Simulation summary

When a (100)-oriented surface of YbPdIn2 (Cmcm, orthorhombic) (terminated by YbPdIn2 over YbPdIn2) is calculated with DFT (r2SCAN), the work function Φ is 3.87 eV.
We ran hybrid DFT (HSE06) on K on Ba's site in Ba2LaBiO6 (C2/m) and found that its ε(2+/+) − Ev is 0.66 eV, its Ec − ε(2+/+) is 2.84 eV, its ε(+/−) − Ev is 0.88 eV and its Ec − ε(+/−) is 2.62 eV.
When the dilute limit of Cu doping in kagome FeSn is calculated with DFT (r2SCAN) (remark: it replaces Fe), the dissolution energy at saturation is 0.32 eV and the volume change is 1.8 Å³ per solute atom.
We ran r²SCAN with HSE06 band edges on a Sm interstitial in CsSm(CO3)2 (C2/c, monoclinic) (defect formation energy minimized over growth conditions) (remark: further charges may be stable) and found that its defect formation enthalpy with the Fermi energy at midgap is 4.96 eV.
We ran r²SCAN with HSE06 band edges on a Ca antisite on the Ge site in Ca4GeP4 (P4_2/nmc, tetragonal) (defect formation energy minimized over growth conditions) (remark: further charges may be stable) and found that its defect formation energy of the +2 charge state for EF at the valence band edge is 2.66 eV, its defect formation energy of the +1 charge state for EF at the valence band edge is 3.04 eV, its defect formation energy of the 0 charge state for EF at the valence band edge is 3.27 eV, its defect formation energy of the -1 charge state for EF at the valence band edge is 3.92 eV and its defect formation energy of the -2 charge state for EF at the valence band edge is 4.11 eV.
We ran r²SCAN+rVV10 on a (001)-oriented surface of Sr3Si2As4 (C2/c, monoclinic) (terminated by Si over As) and found that its directionally averaged tensile surface stress is 0.6 N/m.
We ran DFT (r2SCAN) on a (001)-oriented surface of Y3Zn3Al2 (Cmcm, orthorhombic) (terminated by Y over Al and, on the other side, terminated by YZn over Y) and found that its mean specific surface energy is 1.18 J m-2 and its isotropic part of the mean tensile surface stress is 1.0 N/m.
We ran DFT (r2SCAN) on Ga and O on each other's sites in GaO (P41212) (charge: 0) (remark: ends as another defect, in which an exchanged atom lies far from the site that it was given) and found that its swap energy ΔE_swap for two nearby atoms is 4.54 eV.
When a complex of the Cd vacancy and an Ag-on-Cd substitution in CdTe is calculated with hybrid DFT (HSE06) (remark: Ag_Cd–v_Cd can rearrange into a lower defect; shallow levels aren't counted), the most positive stable net charge is 0 e.
We ran hybrid DFT (HSE06) on a Te-on-Sb substitution in monoclinic NaSbS2 (C2/c, monoclinic) and found that its ε(+/−) − Ev is 0.63 eV and its Ec − ε(+/−) is 0.95 eV.
We ran r²SCAN with HSE06 band edges on a Mg-on-Sm substitution in double perovskite Sr2SmSbO6 and found that its ZPL energy for electron capture by the 0 charge state is 4.49 eV, its reorganisation energy λ for electron capture by a centre of charge 0 is 1.28 eV, its mean phonon energy of the q → q − 1 electron-capture transition with q = 0 is 54 meV, its lower limit of the Huang-Rhys parameter for electron capture at q = 0 is 23.7, its classical barrier for nonradiative electron capture in the 0 charge state is 2.03 eV and its luminescence band maximum for radiative capture of an electron by the defect with charge 0 is 3.22 eV.
We ran hybrid DFT (HSE06) on the Cd vacancy in HgCdTe2 (Pmn2_1, orthorhombic) (remark: further charges may be stable) and found that its ε(2+/0) − Ev is 0.10 eV, its Ec − ε(2+/0) is 0.62 eV, its ε(0/2−) − Ev is 0.41 eV and its Ec − ε(0/2−) is 0.31 eV.
When a (001)-oriented surface of Ba2Rh3IrGe4 (P-4m2, tetragonal) (terminated by half a layer of Ba over Ge and RhIr and, on the other side, terminated by half a layer of Ba over Ge and 2 Rh) is calculated with DFT (r2SCAN), the mean specific surface energy is 0.77 J m-2 and the isotropic part of the mean tensile surface stress is 0.8 N/m.
We ran r²SCAN with HSE06 band edges on the O vacancy in InSbO4 (P2_1/c, monoclinic) (crystallographic site 4e, x/a = 0.17, y/b = 0.17, z/c = 0.37) (remark: further charges may be stable) and found that its PL band width W(300 K) for hole capture by the +1 state is 0.62 eV.
When a (101)-oriented surface of ZrFe5P3 (Pnma, orthorhombic) (terminated by ZrFe over FeP) is calculated with DFT (r2SCAN), the work function Φ is 4.05 eV.
We ran r²SCAN with HSE06 band edges on a Fe-on-Ba substitution in rhombohedral BaTiO3 (R3m, rhombohedral) (defect formation energy minimized over growth conditions) (remark: further charges may be stable) and found that its defect formation energy of the +2 charge state for EF at the valence band edge is -2.14 eV, its defect formation energy of the +1 charge state for EF at the valence band edge is -0.79 eV, its defect formation energy of the 0 charge state for EF at the valence band edge is 1.63 eV and its defect formation energy of the -1 charge state for EF at the valence band edge is 5.96 eV.
When a N-on-O substitution in devitrite (Na2Ca3Si6O16) (Wyckoff 2i, x = 0.28, y = 0.02, z = 0.54, growth conditions giving the defect its lowest formation energy) is calculated with r²SCAN with HSE06 band edges, the defect formation enthalpy with the Fermi energy at midgap is 1.99 eV.
We ran r²SCAN+rVV10 with HSE06 band edges on a Cl-on-S substitution in r-BS (R-3m, rhombohedral) (defect formation energy minimized over growth conditions) and found that its defect formation energy of the +1 charge state for EF at the valence band edge is 1.66 eV, its defect formation energy of the 0 charge state for EF at the valence band edge is 3.22 eV and its defect formation energy of the -1 charge state for EF at the valence band edge is 6.08 eV.
When a dilute B-on-Si substitution in D8m Mo5Si3 is calculated with DFT (r2SCAN), the dissolution energy at saturation is 0.73 eV and the volume change is -6.3 Å³ per solute atom.
When the (001) surface of V5B6 (Cmmm) (ending in V3B2 over V2B4 and, on the other side, ending in V2B4 over V3B2) is calculated with DFT (r2SCAN), the mean specific surface energy is 4.45 J m-2 and the isotropic part of the mean tensile surface stress is 1.6 N/m.
We ran DFT (r2SCAN) on a (100)-oriented surface of SrMgB2O5 (P2_1/c, monoclinic) (terminated by O over O and SrB) and found that its energy of occupied surface states above the valence band maximum is 0.35 eV, its energy of the lowest unoccupied surface state below the CBM is 0.20 eV and its directionally averaged tensile surface stress is -0.7 N/m.
We ran r²SCAN with HSE06 band edges on the P vacancy in In3AlP4 (P-43m, cubic) (remark: further charges may be stable) and found that its ZPL energy for hole capture by the -1 charge state is 1.23 eV, its relaxation energy for hole capture in charge state -1 is 0.47 eV, its avg. phonon energy (h⁺ capture at q = -1) is 17 meV, its lower bound on the electron–phonon coupling strength (Huang–Rhys S) for hole capture at defect charge -1 is 28.0, its ΔEb (classical, nonradiative hole capture, q = -1) is 0.30 eV and its PL peak position for radiative hole capture by the -1 charge state is 0.75 eV.
When a (310)-oriented surface of V-phase Sc2AlSi2 (terminated by Si over Sc) is calculated with DFT (r2SCAN), the directionally averaged tensile surface stress is 1.6 N/m.
We ran DFT (r2SCAN) on a (001)-oriented surface of Ba2SrRhO6 (C2/m, monoclinic) (terminated by half a layer of Sr over O, from the bulk band edges) and found that its VBM depth below vacuum is 2.97 eV.
We ran DFT (r2SCAN) on the (110) surface of Mg2CrIr5B2 (P4/mbm) (ending in half a plane of Cr over MgIr2) and found that its Cr surface-atom displacement along the outward normal, referenced to the slab center is 0.07 Å.
We ran DFT (r2SCAN) on the (110) surface of NdCr4Al8 (I4/mmm) (ending in NdCr2 over 2 Al) and found that its work function Φ is 3.61 eV.
When a neutral V vacancy in AlV3O9 (C2/c) (site 4e at 0 0.49 0.25, V-rich) is calculated with DFT (r2SCAN), the unrelaxed defect formation energy is 16.52 eV and the net magnetic moment change Δμ is 1 Bohr magnetons.
We ran DFT (r2SCAN) on a (101)-oriented surface of chalcopyrite BeGeAs2 (terminated by half a layer of As over Be) and found that its surface formation energy is 1.08 J m-2.
We ran DFT (r2SCAN) on the dilute limit of Fe doping in α-WSi2 (remark: it replaces W) and found that its dissolution energy at saturation is 1.21 eV, its volume change is -3.0 Å³ per solute atom and its magnetic moment m of the solute is 2.0 Bohr magnetons.
We ran r²SCAN with HSE06 band edges on a Sn-on-Bi substitution in Bi2Ge3O9 (P6_3/m, hexagonal) and found that its 300 K emission peak width (FWHM) for capture of a CBM electron by the 0 charge state is 0.61 eV.
When a Ga antisite on the Zn site in AgZnGaTe3 (Cm, monoclinic) (defect formation energy minimized over growth conditions) is calculated with r²SCAN+rVV10 with HSE06 band edges, the defect formation energy of the +1 charge state for EF at the valence band edge is -0.04 eV, the defect formation energy of the 0 charge state for EF at the valence band edge is 0.92 eV and the defect formation energy of the -1 charge state for EF at the valence band edge is 1.93 eV.
We ran DFT (r2SCAN) on the (100) surface of BaPdSn (P21/c) (ending in Ba over Sn) and found that its Ba surface-atom displacement along the outward normal, referenced to the slab center is 0.01 Å.